First-principles data

[r²SCAN ΔSCF] a-InGaZnO4 (cooling rate 3 K/ps), O atom (neighbours In at 2.07 Å (which has 5 O), In at 2.11 Å (5 O), In at 2.15 Å (6 O); 2.51 Å from the defect) at an O vacancy holding one H (charge -1; as H on metal; the missing O was bonded to 1 In, 1 Ga and 2 Zn; nearest metals Ga at 1.7 Å, Zn at 1.9 Å, In at 2.4 Å, Zn at 2.5 Å and Ga at 3.5 Å) (remark: not checked against measurements; a learned potential made the glass; it may ionize in a larger cell; metals trap two of the electrons, and in HSE06 such forms are almost never as stable as charge +1; without the cell's charged background, about 0.2 eV higher per unit of positive charge): O 1s chemical shift in binding energy, referenced to the average of all O sites in the defect-free film = -0.46 eV